Task: estimate the HISS result for Ti4Co [I4/m].
Answer: near-Fermi-level density of states (DOS, window half-width ≈ 0.2 eV) 0.695 states/eV per atom

Q: What does HSE06 give for Te substituting for Se (6-fold site) in Y4Se3O2 [C2/m] (1 in 9)?
A: The substitutional energy is 1.52 eV.

Q: What does LC-ωPBE give for ordered SrZr0.5Ti0.5O3 [C2/m]?
A: The theoretical largest energy gap near the Fermi level is 9.538 eV and the theoretical E_gap (HOMO-LUMO) is 9.538 eV.

Q: What does HSE06 give for a Ba_La center (site 3 of 4) in LaP2 [Cc] (1 in every 8 substituted)?
A: The theoretical largest energy gap near the Fermi level is 0.930 eV and the theoretical E_gap (HOMO-LUMO) is 0.000 eV.

Task: estimate the r2SCAN result for the (100) Ir2Rh surface [I4/mmm] (4.0 Å thick film).
Answer: WF 4.60 eV

Q: What does HISS give for the (10-11) surface of Nb6Cu7 [R-3m] (8.4 Å film)?
A: The theoretical Eg is 0.00 eV.

Q: What does r2SCAN give for MoReS3Se [Pmm2]?
A: The near-Fermi-level density of states (DOS, window half-width ≈ 0.4 eV) is 0.476 states/eV per atom.

Task: estimate the SevenNet-0 (machine-learned potential) result for Fe3Pt [P63/mmc].
Answer: B0 146 GPa